Calculated properties

1. F8H2Na2Rh [No. 12]: r2SCAN meta-GGA μ_Rh 0.58 μ_B
2. HITeTh [No. 160]: r2SCAN+rVV10 basal-plane hole effective mass 0.80 m0, mh* along c 1.9 m0
3. Ag2Au5Al3 intermetallic [No. 15]: r2SCAN meta-GGA mean atomic volume 16.9 Å3/atom
4. Tl2ZnCl4 [P21/m]: r2SCAN+rVV10 average electron effective mass 0.58 m0
5. lithium silver technetium bromide (LiAgTcBr6) [No. 163]: r2SCAN+rVV10 Curie–Weiss temperature -55 K
6. Ni2ScAsO6 [R3]: r2SCAN+U Curie temperature (Tc) 16 K, mean-field ordering temperature 42 K, Curie–Weiss temperature -45 K
7. LaMgPd2Ga intermetallic [No. 119]: r2SCAN meta-GGA hyperbolic bandwidth 0.00 eV, average interband dielectric loss factor ε″ over the 800–2500 nm band 45
8. Co2Rh intermetallic [No. 12]: r2SCAN meta-GGA DOS at the Fermi level 0.78 per eV per atom
9. barium bismuth selenide (Ba2Bi2Se5) [No. 164]: r2SCAN shifted to the HSE06 gap with spin–orbit coupling refractive index in the long-wavelength limit 3.38, high-frequency dielectric constant ε∞ 11.4, real part of the complex refractive index at 589 nm 3.75, optical birefringence (λ → ∞) 0.461, Δn at 589 nm 0.213, photon energy at which the direct absorption coefficient reaches 1 μm⁻¹ 0.57 eV
10. titanium tin phosphide (Ti2SnP) [No. 160]: r2SCAN meta-GGA E_f -0.81 eV/atom
11. C20H16N2 [No. 4]: r2SCAN+rVV10 electron effective mass along the b axis 1.8 m0, electron effective mass along [100] 4.4 m0, conduction-band effective mass normal to the (001) plane 46 m0
12. Y3Zn4Al7 [C2/m]: r2SCAN meta-GGA mean atomic volume 18.4 Å3/atom